Computed values

otherwise H-terminated Si(001)-2×1, band of the Si-H stretch of SiH2 bonded to C and Cl (2 modes per cell) at the reacting site after the step SiH2Cl2(g) → SiH2Cl* + Cl* (at the two atoms of one dimer (bare Si and bare C)), 2.4 nm² cell | rev-vdW-DF2 (remark: not checked against measurements; the product may have lower forms) | per-cell infrared absorption intensity for light polarized normal to the surface 5.2 km/mol
(101) surface of α-cristobalite SiO₂ with 4.9 NH₂ groups per nm², band of the C-H stretch of CH3 bonded to N (the lower in wavenumber of 2 such; one mode per cell) at the reacting site after the step N-H* + Hf(NEtMe)4 → N-Hf(NEtMe)3* + HNEtMe, 1.6 nm² cell | DFT (PBEsol) (remark: not checked against measurements; one of several forms of this termination; the product may have lower forms; rough, from few k-points) | I_IR per cell (in-plane, x + y) 18 km/mol